DFT results

With r²SCAN, we obtain for PbSi4C5 (space group #156) an electron effective mass m* of 0.39 m_e.
With GGA-PBEsol, we obtain for InGa4Al3N8 (space group #8) an electron effective mass m* of 0.19 m_e.
Calculations on WMoO6 (space group #38) (at 6 GPa) with GGA-PBEsol (remark: doubtful) yield an electron effective mass m* of 0.42 m_e.
Calculations on ZrPtGe (space group #216) with GGA-PBE yield an electron effective mass m* of 1.12 m_e.
Calculations on TiO2 (space group P3221) (+2.4% biaxial strain in the (0001) plane, other dimensions held) with GGA-PBE (remark: doubtful) yield an electron effective mass m* of 1.18 m_e. When unstrained TiO2 (anatase, I41/amd) is measured, the electron mass is 1 m_e (smallest effective mass, slightly oxygen-deficient).
With GGA-PBEsol, we obtain for HfGeSi2O8 (space group I-4m2) (-1% biaxial strain in the (110) plane) an electron effective mass m* of 0.39 m_e.
Calculations on NaLiS2 (space group P63/mmc) (+2.25% biaxial strain in the (0001) plane, other dimensions held) with DFT-LDA yield an electron effective mass m* of 0.37 m_e.
With GGA-PBEsol, we obtain for InAl3P2As2 (space group #160) (at 4 GPa) an electron effective mass m* of 0.32 m_e.
With GGA-PBEsol, we obtain for HfTi3O8 (space group #21) (at 8 GPa) an electron effective mass m* of 0.60 m_e.
Calculations on NaSb (space group P21/c) (-2.4% biaxial strain in the (100) plane) with r²SCAN yield an electron effective mass m* of 0.28 m_e.
With GFN1-xTB (tight binding), we obtain for WMoS3Se (space group #160) (+3% biaxial strain in the (0001) plane) an electron effective mass m* of 0.72 m_e.
Calculations on Mg2LaNbO6 (space group #12) with AM05 yield an electron effective mass m* of 0.68 m_e.
With r²SCAN, we obtain for GeSn2N4 (space group #11) (+1.5% uniaxial strain along [001]) an electron effective mass m* of 0.15 m_e.
With TPSS, we obtain for Ge3Hf3N8 (space group #174) (-2% biaxial strain in the (0001) plane) an electron effective mass m* of 0.31 m_e.
With DFT-LDA, we obtain for SrPbTi2O6 (space group #25) (remark: doubtful) an electron effective mass m* of 0.68 m_e.
With GGA-PBE, we obtain for Rb2SrBaBr6 (space group #14) an electron effective mass m* of 0.38 m_e.
With LDA (VWN), we obtain for aurous iodide (space group #138) an electron effective mass m* of 0.48 m_e.
Calculations on Pb2ZnSe3 (space group #156) with rev-vdW-DF2 yield an electron effective mass m* of 0.41 m_e.
With GGA-PBE, we obtain for Sc2BN3 (space group Immm) (remark: doubtful: the gap is so narrow that the bands may be inverted) an electron effective mass m* of 0.37 m_e.
With GGA-PBEsol, we obtain for K5AgS3 (space group #189) (on the lattice of K5AgSe3) an electron effective mass m* of 0.30 m_e.
Calculations on CdZnS2 (space group P-3m1) with optB88-vdW yield an electron effective mass m* of 0.23 m_e.
With GGA-PBE, we obtain for Ba2SrTi3O9 (space group #38) (-1.5% biaxial strain in the (001) plane, other dimensions held) an electron effective mass m* of 0.57 m_e.
Calculations on Y3BiO4Se2 (space group #38) with revPBE yield an electron effective mass m* of 0.93 m_e.
With mBJ, we obtain for ScZnInO4 (space group #160) an electron effective mass m* of 0.40 m_e.